Compound; Space group; Functional; Density of states within about 0.2 eV of the Fermi level [states/eV per atom]; Mean Fermi velocity [10⁵ m/s]
CdScRhPt; F-43m, cubic; WC; 0.537; 3.883